[SevenNet-0 (machine-learned potential)] Hf3Pd2Si3 (space group #63): Voigt–Reuss–Hill shear modulus = 41.57 GPa, VRH Young's modulus = 114.7 GPa, VRH Poisson's ratio = 0.380, longitudinal sound velocity v_l (polycrystalline) = 4.560 km/s, transverse elastic wave velocity in the polycrystal = 2.008 km/s, Debye temperature from elastic constants = 263.7 K
[SevenNet-0 (machine-learned potential)] CaTe3 (space group #123): Voigt–Reuss–Hill shear modulus = 14.63 GPa, VRH Young's modulus = 39.17 GPa, VRH Poisson's ratio = 0.339, longitudinal sound velocity v_l (polycrystalline) = 3.340 km/s, transverse elastic wave velocity in the polycrystal = 1.650 km/s, Debye temperature from elastic constants = 172.5 K